Task: estimate the r2SCAN result for an O atom (bonded to 2 In and 2 Zn; 3.76 Å from the defect) at interstitial H (charge -1; as a hydroxyl; nearest metals Ga at 2.4 Å, In at 2.7 Å, In at 2.9 Å, Zn at 2.9 Å and In at 3.1 Å) in amorphous indium gallium zinc oxide with an atomic ratio of In:Ga:Zn = 2:1:1 (remark: such values missed their lab check; a learned potential made the glass; the structure isn't a minimum in HSE06; it may ionize in a larger cell; metals trap two of the electrons, and in HSE06 such forms are almost never as stable as charge +1; includes a lasting rearrangement of the glass).
Answer: ¹⁷O C_Q 1.87 MHz and η (EFG) 0.80

Task: estimate the r2SCAN molecular dynamics result for a recoiling N atom in AlN (P63mc) (wurtzite structure, bonded to 4 Al, 192-atom cell at 0 K, kicked along [-0.37 1 -0.63 0.32], 20° from pointing at a bonded neighbour, on a line that passes 0.7 Å from the Al atom 1.8 Å ahead, one trajectory after a recoil of 39.1 eV).
Answer: potential energy relative to the perfect crystal at 26.28 fs 20.33 eV, potential energy relative to the perfect crystal at 38.49 fs 26.14 eV, potential energy relative to the perfect crystal at 58.23 fs 29.71 eV, potential energy relative to the perfect crystal at 88.74 fs 24.72 eV, potential energy relative to the perfect crystal at 129.55 fs 22.81 eV and potential energy relative to the perfect crystal at 196.36 fs 18.74 eV